{"compound": "gas-phase reaction YCp2Cl → YCp2 + Cl", "method": "PBE0-D3(BJ)", "Y-Cl distance to the leaving ligand in the reactant [Å]": 2.498, "total Wiberg-Mayer bond order to the leaving ligand": 0.84, "relaxed force constant of the bond that breaks [N/m]": 153, "Bader charge on the leaving ligand in the reactant [e]": -0.77, "electronic dissociation energy to unrelaxed fragments [kJ/mol]": 537}